DD-r²SCAN predicts that a Li–H defect pair (Li<sub>Ga</sub>–H<sub>i</sub>) in monoclinic gallium oxide (Ga site, CN = 4 (O), d<sub>avg</sub> = 1.84 Å, M = 2 μB (q = +1), 1 μB (q = 0)) (remark: the host also self-traps holes; such barriers missed their lab check, and real ones can be far lower) has an E<sub>b</sub> (Marcus), hole capture, q = 0 of 0.04 eV.

HSE06 hybrid DFT gives a Mg–Ti defect pair (Mg<sub>Si</sub>–Ti<sub>Si</sub>) in β-silicon nitride (net spin moment: 0 μB for charge 0, 1 μB for charge -1, metastable defect configuration for charge -1) (remark: one vibration describes it poorly; from an extrapolated curve; such barriers missed their lab check, and real ones can be far lower) an E<sub>b</sub> (Marcus), hole capture, q = -1 of 0.17 eV.